Calculations on Yb2ScInO (P4/mmm, No. 123) with DFT-HSE06 yield an E_f of -1.40 eV/atom.

With DFT-r2SCAN, we obtain for TaTi2SiC4 (P3m1) an electronic DOS in a window of about ±0.2 eV centered on the Fermi energy of 0.268 states/eV per atom.